Calculated properties

When GeSi2 [Imm2] is calculated with DFT (r2SCAN), the mean atomic volume is 20.9 Å³/atom. We ran DFT-PBEsol on potassium nitrate-III (biaxial ε∥ = -0.5%, (10-10) plane) and found that its minimum optical phonon frequency ω_min at the Γ point (imaginary modes negative) is 96.49 cm⁻¹.